DFT results

Ca4YO4N (space group I4/m) / HSE06 / calculated bandgap: 2.9 eV